DFT results

HSE06 gives KAgH2F4 (I422) a calculated energy band gap of 4.95 eV. CAM-B3LYP gives CaO (P6_3mc) a calculated energy band gap of 7.89 eV. Experimentally, CaO (rocksalt, Fm-3m) has a band gap of 6.9 eV. HSEsol gives BaMg2O3 (Immm) ((010) plane strained biaxially by -1.5%) a calculated energy band gap of 4.60 eV. HSE06 predicts that Zr2TiPd2In3 (Amm2) (remark: doubtful: the cell isn't fully relaxed) has a calculated energy band gap of 0.00 eV. r2SCAN+SOC gives Ta2HfMoP4 (P3m1) a calculated energy band gap of 0.00 eV. HSEsol predicts that Sn4PbGeSi2 (Cm) has a calculated energy band gap of 0.00 eV. HSE06+D3(BJ) gives tellurobismuthite (Bi2Te3) a calculated energy band gap of 0.61 eV. Experiment gives Bi2Te3 (R-3m) a band gap of 0.13 eV (298 K). HSE12s predicts that CaMg3Se4 (Cm) ([010] axis strained uniaxially by -3.6%) has a calculated energy band gap of 3.48 eV. LDA gives InMnVBr6 (P312) a calculated energy band gap of 0.00 eV. HSE12s predicts that Sc2CuAl3 (Cm) (using the Y2CuAl3 cell parameters) has a calculated energy band gap of 0.00 eV. PBEsol gives GaAlNP (R3m) (+1% biaxial strain in the (0001) plane) a calculated energy band gap of 0.00 eV. HSE06 predicts that InGa5Sb6 (P-4m2) has a calculated energy band gap of 0.60 eV. GW (G₀W₀@HSE06) predicts that RbCa2TaO5 (Immm) has a calculated energy band gap of 5.64 eV. HSEsol gives CaMgGe (P4/nmm) a calculated energy band gap of 0.47 eV. HSE06 gives CdZnSn2As4 (I-4) (P = 1.5 GPa) a calculated energy band gap of 0.57 eV. HSE06 predicts that MgZnO2 (P4/nmm) ((001) plane strained biaxially by -3%) has a calculated energy band gap of 3.73 eV. Experimentally, Mg0.5Zn0.5O (alloy) has a band gap of 4.5 eV (film, metastable solid solution).